Computed values

With DFT (r2SCAN), we obtain for Ni12SiSb3 (space group P4/mmm) an elastic constant (C11) of 284 GPa, an elastic constant (C12) of 152 GPa, an elastic constant (C13) of 156 GPa, an elastic constant (C33) of 279 GPa, an elastic constant (C44) of 82.5 GPa and an elastic constant (C66) of 86.7 GPa.
With DFT (r2SCAN), we obtain for Ca5In4Ga (space group P4/mmm) a wavelength (dip in reflectance) of 500 nm and a reflectance (dip in reflectance) of 48 %.
With r2SCAN+rVV10, we obtain for BaAgPoF (space group P4/nmm) an electron density of states mass of 0.22 m_e, an effective density of conduction states at 300 K of 2.6e+18 per cm³, a distance to the next conduction band of 0.80 eV, a hole mass of 0.59 m_e, a hole density of states mass of 2.4 m_e and an effective density of valence states at 300 K of 9.1e+19 per cm³.
With DFT (r2SCAN), we obtain for the 193Ir Mössbauer spectrum of SrMgIr2Ga2 (space group P-3m1) an isomer shift against Ir metal (Ir) of 0.24 mm/s.
With DFT (r2SCAN), we obtain for Cs₄Rb₂AuO (space group Cm) a mean Bader basin volume (Cs) of 57.5 Å³, a mean Bader basin volume (Rb) of 90.0 Å³, a mean Bader basin volume (Au) of 63.5 Å³ and a mean Bader basin volume (O) of 23.6 Å³.
With hybrid DFT (HSE06), we obtain for Rb₄AuI₂Br (space group P2/m) a theoretical least direct gap of 3.94 eV, a theoretical band gap with spin-orbit coupling of 3.87 eV and a theoretical least direct gap with spin-orbit coupling of 3.87 eV.
Calculations on RuCuAl2 (space group P4/mmm) with DFT (r2SCAN) yield a wavelength (dip in reflectance) of 450 nm and a reflectance (dip in reflectance) of 29 %.
Calculations on ZnV₂Cl₆ (space group C2/m) with r2SCAN+U+rVV10 yield a mean electron mass of 0.66 electron masses.